First-principles data

hydroxylated α-cristobalite SiO₂(101) (single silanols, 4.9 OH/nm²), C atom (in C5H5MgO3; bonded to H, 2 C and Mg) of the adsorbed product of the step O-Mg(C5H5)* + O3 → O-Mg(C5H5O3)* (earlier: MgCp2 binds at O-H and loses Cp as CpH), areal coverage of 0.61 per square nanometer by PBEsol ΔSCF on r2SCAN+rVV10 geometries (remark: not checked against measurements; the product may have lower forms) => C 1s CLS (zero at C attached to H, 2 C and Mg in gas-phase Mg(Cp)2) -1.55 eV